Task: estimate the r²SCAN result for the (10-11) face of Cr3NiO24S6 (R3, No. 146) (terminated by O (out of SO), with Ni, S (out of SO) and 2 O beneath).
Answer: work function φ 5.41 eV

Q: What does HSE06 give for B on N's site next to C on N's site in h-BN (P63/mmc)?
A: The pairing energy (isolated defects minus complex) for B(N)^0 + C(N)^0 ⇌ (B(N)–C(N))^0 is 0.68 eV, the pairing energy (isolated defects minus complex) for B(N)^0 + C(N)^- ⇌ (B(N)–C(N))^- is 0.08 eV and the pairing energy (isolated defects minus complex) for B(N)^- + C(N)^- ⇌ (B(N)–C(N))^2- is -1.20 eV.

Task: estimate the r²SCAN result for the (10-1) face of CaO6Sr2Te (P2_1/c, No. 14) (O-terminated, with O beneath).
Answer: surface energy 1.36 J m⁻²

Q: What does r2SCAN+rVV10 give for AsBa8Pd3 (R-3m, No. 166)?
A: The geometric thickness of one layer (without vdW radii) is 3.38 Å, the single-layer strain on separation from the parent crystal is 1.0 %, the layer-to-layer distance in the crystal is 7.54 Å and the nearest atom-pair distance across the interlayer gap is 4.90 Å.